DFT results

| compound | symmetry | system | method | remark | result |
|---|---|---|---|---|---|
| H2O adsorbed on Ir(211) precovered with 1.6 (Cp) per nm² | - | 1.82 nm² cell | optB88-vdW//rev-vdW-DF2 | the same calculation in rev-vdW-DF2 missed its lab check on clean surfaces; the clean surface's cell may differ in width | E_ads − E_ads(clean surface), positive if weaker 0.08 eV |
| m-zirconium oxide | - | Pb_Zr center, μ_tot(q = +1) = 1 μB, μ_tot(q = 0) = 0 μB | HSE06 + one-dimensional multiphonon theory | the host also self-traps holes; from an extrapolated curve; such values missed their lab check badly, and real capture can be far faster | σ_p (direct multiphonon, 300 K, q = 0) 9.6e-16 cm²; σ_p (direct multiphonon, 150 K, q = 0) 2.1e-16 cm²; σ_p (direct multiphonon, 450 K, q = 0) 2.3e-15 cm²; direct multiphonon rate coefficient for hole capture at T = 300 K into the defect with initial charge q = 0 6.2e-09 cm³/s; E_a(σ_p) near 300 K, q = 0 before capture 0.06 eV |
| Hf₀.₅Zr₀.₅O₂ (polar orthorhombic, No. 29) doped with Ba and Ta on 3.12% and 6.25% of the cation sites respectively | - | no applied stress, one SQS realization with cell contents Zr₁₅Hf₁₄Ta₂BaO₆₄ | DFT-r2SCAN | - | average clamped static dielectric constant 25.5; long-axis (a) static dielectric constant, strain-clamped 22.1; b-axis static k value at fixed strain 28.5; ε_33^S (static, polar axis c) 26.1 |
| Zn4SeS3 | P-43m | interstitial Ar, an ordered alloy | DFT-HSE06 | the carriers may be the host's own; a lower state may be missing; a further charge may be stable; this method missed its lab check | highest stable charge q 2 e; lowest stable charge state 0.00 e |
| H transfer from adsorbed HCHO to the surface, leaving adsorbed HCO, on Ru(0001) already bearing 1.9 MeCp ligands per square nanometer | - | cell cross-section 1.59 nm^2 | rev-vdW-DF2 | this method missed its lab check on clean surfaces' barriers; the clean surface's cell may differ in width | TS energy shift, covered minus clean surface, gas-referenced -0.03 eV |
| first intermediate in the aqueous cleavage of the Si-O bond of SiF3-OZr(OH)3 (a cluster model of a silicate of Zr) by HF with H3O⁺ | - | 3 further explicit waters, etchant at 1 mol/L, its parts already together, associative path; at this point: adduct | B3LYP-D4/C-PCM | - | distance between the central Si and the leaving O 1.635 Å |
| V_O near the m-HfO₂(001)/a-SiO₂ interface | - | 6.0 Å into the amorphous SiO2 from interface 1, total charge 0, reaction: Si-Si + HCl → Si-Cl + H-Si | DFT-HSE06 | one path at one site in one model; not checked against measurements | energy of the transition state with respect to the neutral site plus free HCl 1.84 eV; E_FS relative to neutral site + HCl(g) -0.11 eV |
| Cu at the symmetric Σ9 (221)[11̄0] tilt GB in Mo (bcc) | - | solute in place of Mo, solute density per area 3.36 nm⁻² | LAK + Landauer transport | the same calculation in r2SCAN missed its lab check on pure metals' clean boundaries; may not be converged | Δγ_GB (specific resistance change from the clean GB) 0.129 fΩ m²; RA 1.07 fΩ m²; average reflection probability R 55.3 %; ballistic Landauer conductance per unit area 0.5146 ×10¹⁵ S/m² |